DFT results

monoclinic Sc$_4$Co$_2$Cd$_2$In$_3$ in P2/m, no. 10 / r2SCAN (remark: the magnetic order is undecided) / net magnetic moment: 0.10 μB per atom
monoclinic NbSeBr$_3$ in P2/c, no. 13 / r2SCAN+rVV10 / net magnetic moment: 0.00 μB per atom
In3O2 in I4/mmm / PBEsol / net magnetic moment: 0.00 μB per atom
hexagonal Ca$_2$PtInGaAs$_3$ in P$\bar{6}$m2, no. 187 / r2SCAN+rVV10 / net magnetic moment: 0.00 μB per atom